Calculated properties

1. SrMg2N2 in P-3m1, S on N's site: hybrid DFT (HSE06) transition level above valence band (+1/0) 2.90 eV, transition level below conduction band (+1/0) 0.01 eV
2. witherite (BaCO₃), fluorine-for-oxygen substitution, site 8d at 0.08 0.04 0.82: DD-RSH-CAM transition level above valence band (+1/0) 5.55 eV, transition level below conduction band (+1/0) 3.55 eV, transition level above valence band (0/-1) 5.70 eV, transition level below conduction band (0/-1) 3.40 eV
3. BaSr₂GaO₄F in I4/mcm, No. 140, nitrogen-for-oxygen substitution: r2SCAN with HSE06 band edges transition level above valence band (0/-1) 2.67 eV, transition level below conduction band (0/-1) 3.06 eV
4. fresnoite (Ba₂TiSi₂O₈), potassium-for-barium substitution: hybrid DFT (HSE06) (remark: further charges may be stable) transition level above valence band (0/-1) 0.76 eV, transition level below conduction band (0/-1) 5.09 eV
5. alpha-Si₃N₄, boron-for-silicon substitution, site 6c at 0.09 0.83 0.29: hybrid DFT (HSE06) (remark: further charges may be stable) transition level above valence band (0/-1) 0.91 eV, transition level below conduction band (0/-1) 5.22 eV
6. SrLa₂S₂F₄ in I4/mmm, No. 139, fluorine vacancy: r2SCAN with HSE06 band edges transition level above valence band (+1/0) 2.70 eV, transition level below conduction band (+1/0) 0.04 eV
7. Y2ZnSe4 in Fd-3m, Zn on Se's site: hybrid DFT (HSE06) transition level above valence band (+2/+1) 1.00 eV, transition level below conduction band (+2/+1) 0.06 eV, transition level above valence band (+1/0) 1.04 eV, transition level below conduction band (+1/0) 0.01 eV
8. CaSe₂O₅ in Pbca, No. 61, carbon-for-oxygen substitution, site 8c at 0.21 0.21 0.01: r2SCAN with HSE06 band edges (remark: further charges may be stable) transition level above valence band (-1/-2) 3.46 eV, transition level below conduction band (-1/-2) 1.44 eV